First-principles data

According to r²SCAN+U, Ba3Nb2VO9 [P-3m1] has a phonon free energy Fph(50 K) of 58 meV/atom, a phonon free energy Fph(100 K) of 56 meV/atom, a phonon free energy Fph(200 K) of 45 meV/atom, a phonon free energy Fph(298 K) of 26 meV/atom, a phonon free energy Fph(600 K) of -69 meV/atom and a phonon free energy Fph(1000 K) of -253 meV/atom. According to r2SCAN, PbMgF6 [R-3, #148] has a phonon free energy Fph(50 K) of 51 meV/atom, a phonon free energy Fph(100 K) of 48 meV/atom, a phonon free energy Fph(200 K) of 35 meV/atom, a phonon free energy Fph(298 K) of 13 meV/atom, a phonon free energy Fph(600 K) of -93 meV/atom and a phonon free energy Fph(1000 K) of -291 meV/atom. According to r2SCAN, TlCuZrSe3 [Cmcm, #63] has a phonon free energy Fph(50 K) of 21 meV/atom, a phonon free energy Fph(100 K) of 14 meV/atom, a phonon free energy Fph(200 K) of -14 meV/atom, a phonon free energy Fph(298 K) of -54 meV/atom, a phonon free energy Fph(600 K) of -219 meV/atom and a phonon free energy Fph(1000 K) of -498 meV/atom. At the r2SCAN level, ScAg2 [I4/mmm] shows a phonon free energy Fph(50 K) of 24 meV/atom, a phonon free energy Fph(100 K) of 19 meV/atom, a phonon free energy Fph(200 K) of -4 meV/atom, a phonon free energy Fph(298 K) of -39 meV/atom, a phonon free energy Fph(600 K) of -189 meV/atom and a phonon free energy Fph(1000 K) of -448 meV/atom. At the r2SCAN level, Ba3Ga(BO3)3 [R-3] shows a phonon free energy Fph(50 K) of 86 meV/atom, a phonon free energy Fph(100 K) of 84 meV/atom, a phonon free energy Fph(200 K) of 74 meV/atom, a phonon free energy Fph(298 K) of 58 meV/atom, a phonon free energy Fph(600 K) of -26 meV/atom and a phonon free energy Fph(1000 K) of -188 meV/atom. According to r2SCAN, ScGa2AlO6 [C2/c, #15] has a phonon free energy Fph(50 K) of 76 meV/atom, a phonon free energy Fph(100 K) of 76 meV/atom, a phonon free energy Fph(200 K) of 69 meV/atom, a phonon free energy Fph(298 K) of 57 meV/atom, a phonon free energy Fph(600 K) of -17 meV/atom and a phonon free energy Fph(1000 K) of -168 meV/atom. At the r2SCAN level, PrPdZn [P-62m, #189] shows a phonon free energy Fph(50 K) of 18 meV/atom, a phonon free energy Fph(100 K) of 11 meV/atom, a phonon free energy Fph(200 K) of -18 meV/atom, a phonon free energy Fph(298 K) of -58 meV/atom, a phonon free energy Fph(600 K) of -227 meV/atom and a phonon free energy Fph(1000 K) of -511 meV/atom. At the r²SCAN+rVV10 level, Ba10Bi4O3 [I4/mmm, #139] shows a phonon free energy Fph(50 K) of 17 meV/atom, a phonon free energy Fph(100 K) of 8 meV/atom, a phonon free energy Fph(200 K) of -25 meV/atom, a phonon free energy Fph(298 K) of -70 meV/atom, a phonon free energy Fph(600 K) of -250 meV/atom and a phonon free energy Fph(1000 K) of -550 meV/atom. According to r2SCAN, boron carbide [Cm, #8] has a phonon free energy Fph(50 K) of 140 meV/atom, a phonon free energy Fph(100 K) of 140 meV/atom, a phonon free energy Fph(200 K) of 138 meV/atom, a phonon free energy Fph(298 K) of 135 meV/atom, a phonon free energy Fph(600 K) of 102 meV/atom and a phonon free energy Fph(1000 K) of 15 meV/atom. According to r2SCAN, Sr3ZnPtO6 [R-3c, #167] has a phonon free energy Fph(50 K) of 53 meV/atom, a phonon free energy Fph(100 K) of 51 meV/atom, a phonon free energy Fph(200 K) of 38 meV/atom, a phonon free energy Fph(298 K) of 18 meV/atom, a phonon free energy Fph(600 K) of -85 meV/atom and a phonon free energy Fph(1000 K) of -279 meV/atom. At the r²SCAN+U level, CoTe6O13 [P-1, #2] shows a phonon free energy Fph(50 K) of 60 meV/atom, a phonon free energy Fph(100 K) of 58 meV/atom, a phonon free energy Fph(200 K) of 46 meV/atom, a phonon free energy Fph(298 K) of 26 meV/atom, a phonon free energy Fph(600 K) of -73 meV/atom and a phonon free energy Fph(1000 K) of -259 meV/atom. According to r²SCAN+U, Li4FeSbO6 [C2] has a phonon free energy Fph(50 K) of 68 meV/atom, a phonon free energy Fph(100 K) of 67 meV/atom, a phonon free energy Fph(200 K) of 61 meV/atom, a phonon free energy Fph(298 K) of 47 meV/atom, a phonon free energy Fph(600 K) of -31 meV/atom and a phonon free energy Fph(1000 K) of -190 meV/atom. At the r2SCAN level, Ca2ZrO4 [Pbam, #55] shows a phonon free energy Fph(50 K) of 61 meV/atom, a phonon free energy Fph(100 K) of 60 meV/atom, a phonon free energy Fph(200 K) of 52 meV/atom, a phonon free energy Fph(298 K) of 36 meV/atom, a phonon free energy Fph(600 K) of -49 meV/atom and a phonon free energy Fph(1000 K) of -219 meV/atom. At the r2SCAN level, TbCuS2 [P21/c, #14] shows a phonon free energy Fph(50 K) of 33 meV/atom, a phonon free energy Fph(100 K) of 29 meV/atom, a phonon free energy Fph(200 K) of 10 meV/atom, a phonon free energy Fph(298 K) of -19 meV/atom, a phonon free energy Fph(600 K) of -151 meV/atom and a phonon free energy Fph(1000 K) of -386 meV/atom. According to r2SCAN, rubidium molybdate [C2/m, #12] has a phonon free energy Fph(50 K) of 54 meV/atom, a phonon free energy Fph(100 K) of 49 meV/atom, a phonon free energy Fph(200 K) of 30 meV/atom, a phonon free energy Fph(298 K) of 1 meV/atom, a phonon free energy Fph(600 K) of -123 meV/atom and a phonon free energy Fph(1000 K) of -344 meV/atom. According to r2SCAN, Sc3SnB [Pm-3m] has a phonon free energy Fph(50 K) of 45 meV/atom, a phonon free energy Fph(100 K) of 43 meV/atom, a phonon free energy Fph(200 K) of 28 meV/atom, a phonon free energy Fph(298 K) of 4 meV/atom, a phonon free energy Fph(600 K) of -109 meV/atom and a phonon free energy Fph(1000 K) of -318 meV/atom. At the r²SCAN+rVV10 level, VSe5 [Cmcm] shows a phonon free energy Fph(50 K) of 29 meV/atom, a phonon free energy Fph(100 K) of 25 meV/atom, a phonon free energy Fph(200 K) of 4 meV/atom, a phonon free energy Fph(298 K) of -28 meV/atom, a phonon free energy Fph(600 K) of -169 meV/atom and a phonon free energy Fph(1000 K) of -415 meV/atom. At the r2SCAN level, Heusler Pd2HfAl shows a phonon free energy Fph(50 K) of 24 meV/atom, a phonon free energy Fph(100 K) of 17 meV/atom, a phonon free energy Fph(200 K) of -8 meV/atom, a phonon free energy Fph(298 K) of -45 meV/atom, a phonon free energy Fph(600 K) of -202 meV/atom and a phonon free energy Fph(1000 K) of -470 meV/atom. At the r2SCAN level, MnCr2Se2S2 [F-43m] shows a phonon free energy Fph(50 K) of 39 meV/atom, a phonon free energy Fph(100 K) of 36 meV/atom, a phonon free energy Fph(200 K) of 22 meV/atom, a phonon free energy Fph(298 K) of -3 meV/atom, a phonon free energy Fph(600 K) of -120 meV/atom and a phonon free energy Fph(1000 K) of -334 meV/atom. At the r2SCAN level, Cu2Cr3GeS8 [R-3m, #166] shows a phonon free energy Fph(50 K) of 44 meV/atom, a phonon free energy Fph(100 K) of 42 meV/atom, a phonon free energy Fph(200 K) of 30 meV/atom, a phonon free energy Fph(298 K) of 8 meV/atom, a phonon free energy Fph(600 K) of -100 meV/atom and a phonon free energy Fph(1000 K) of -301 meV/atom. At the r2SCAN level, MgPt5As [P4/mmm, #123] shows a phonon free energy Fph(50 K) of 26 meV/atom, a phonon free energy Fph(100 K) of 21 meV/atom, a phonon free energy Fph(200 K) of -1 meV/atom, a phonon free energy Fph(298 K) of -35 meV/atom, a phonon free energy Fph(600 K) of -182 meV/atom and a phonon free energy Fph(1000 K) of -436 meV/atom. At the r2SCAN level, Y3O3Se [R-3, #148] shows a phonon free energy Fph(50 K) of 50 meV/atom, a phonon free energy Fph(100 K) of 48 meV/atom, a phonon free energy Fph(200 K) of 36 meV/atom, a phonon free energy Fph(298 K) of 16 meV/atom, a phonon free energy Fph(600 K) of -87 meV/atom and a phonon free energy Fph(1000 K) of -280 meV/atom. According to r²SCAN+rVV10, RbS3 [P-1, #2] has a phonon free energy Fph(50 K) of 33 meV/atom, a phonon free energy Fph(100 K) of 26 meV/atom, a phonon free energy Fph(200 K) of 1 meV/atom, a phonon free energy Fph(298 K) of -35 meV/atom, a phonon free energy Fph(600 K) of -186 meV/atom and a phonon free energy Fph(1000 K) of -445 meV/atom. According to r²SCAN+U, triplite manganese(II) phosphate fluoride has a phonon free energy Fph(50 K) of 76 meV/atom, a phonon free energy Fph(100 K) of 74 meV/atom, a phonon free energy Fph(200 K) of 65 meV/atom, a phonon free energy Fph(298 K) of 48 meV/atom, a phonon free energy Fph(600 K) of -39 meV/atom and a phonon free energy Fph(1000 K) of -207 meV/atom. At the r²SCAN+U level, Co5AlO8 [R-3m, #166] shows a phonon free energy Fph(50 K) of 82 meV/atom, a phonon free energy Fph(100 K) of 81 meV/atom, a phonon free energy Fph(200 K) of 76 meV/atom, a phonon free energy Fph(298 K) of 66 meV/atom, a phonon free energy Fph(600 K) of 0.0 meV/atom and a phonon free energy Fph(1000 K) of -141 meV/atom. According to r2SCAN, PtIn2 [Fm-3m] has a phonon free energy Fph(50 K) of 19 meV/atom, a phonon free energy Fph(100 K) of 13 meV/atom, a phonon free energy Fph(200 K) of -14 meV/atom, a phonon free energy Fph(298 K) of -54 meV/atom, a phonon free energy Fph(600 K) of -218 meV/atom and a phonon free energy Fph(1000 K) of -495 meV/atom. According to r2SCAN, terbium ruthenate [Fd-3m, #227] has a phonon free energy Fph(50 K) of 64 meV/atom, a phonon free energy Fph(100 K) of 63 meV/atom, a phonon free energy Fph(200 K) of 53 meV/atom, a phonon free energy Fph(298 K) of 37 meV/atom, a phonon free energy Fph(600 K) of -51 meV/atom and a phonon free energy Fph(1000 K) of -223 meV/atom. According to r²SCAN+U, Na4NiTeO6 [P-1, #2] has a phonon free energy Fph(50 K) of 62 meV/atom, a phonon free energy Fph(100 K) of 61 meV/atom, a phonon free energy Fph(200 K) of 52 meV/atom, a phonon free energy Fph(298 K) of 36 meV/atom, a phonon free energy Fph(600 K) of -51 meV/atom and a phonon free energy Fph(1000 K) of -223 meV/atom. At the r²SCAN+U level, KNiP3O9 [R3, #146] shows a phonon free energy Fph(50 K) of 94 meV/atom, a phonon free energy Fph(100 K) of 92 meV/atom, a phonon free energy Fph(200 K) of 84 meV/atom, a phonon free energy Fph(298 K) of 70 meV/atom, a phonon free energy Fph(600 K) of -5 meV/atom and a phonon free energy Fph(1000 K) of -155 meV/atom. According to r²SCAN+rVV10, C6H14N4 [C2/c, #15] has a phonon free energy Fph(50 K) of 237 meV/atom, a phonon free energy Fph(100 K) of 236 meV/atom, a phonon free energy Fph(200 K) of 230 meV/atom, a phonon free energy Fph(298 K) of 222 meV/atom, a phonon free energy Fph(600 K) of 177 meV/atom and a phonon free energy Fph(1000 K) of 86 meV/atom. According to r2SCAN, spinel Tm2CdS4 has a phonon free energy Fph(50 K) of 33 meV/atom, a phonon free energy Fph(100 K) of 29 meV/atom, a phonon free energy Fph(200 K) of 10 meV/atom, a phonon free energy Fph(298 K) of -20 meV/atom, a phonon free energy Fph(600 K) of -153 meV/atom and a phonon free energy Fph(1000 K) of -389 meV/atom. According to r2SCAN, Ba4MgSi2N6 [Fddd] has a phonon free energy Fph(50 K) of 63 meV/atom, a phonon free energy Fph(100 K) of 60 meV/atom, a phonon free energy Fph(200 K) of 47 meV/atom, a phonon free energy Fph(298 K) of 26 meV/atom, a phonon free energy Fph(600 K) of -76 meV/atom and a phonon free energy Fph(1000 K) of -265 meV/atom.